Crystal	System	Theory	Remark	Energy of mixing from NbMoS2Se2 and NbTaS2Se2 as such sheets [meV/atom]
Nb2TaMoS4Se4	sheet	WC	doubtful: it includes the strain energy of another functional's geometry	3.085